Compound, System, Functional, Remark, "Transition-state level, with the zero of energy at the separated reactants [eV]", Activation energy from the adsorbed state [eV]
amorphous WO3 with 4.1 OH per nm² (a model of tungsten's native oxide), "reaction O-[C3H9Si]* + Hf(NMe2)4 → O-Hf(NMe2)3* + [C3H9Si]NMe2 (Hf(NMe2)4 = tetrakis(dimethylamido)hafnium) at a full inhibitor layer of (dimethylamino)trimethylsilane (bound by SiMe3(NMe2) + H* → SiC3H9* + C2H7N; 2.7 per nm²), 1.46 nm² cell", optB88-vdW//r²SCAN+rVV10, "not checked against measurements; a lower path may exist; a surface atom is drawn up, over an unknown barrier; an unconfirmed saddle; one patch of a glass that a learned potential made", 1.35, 2.27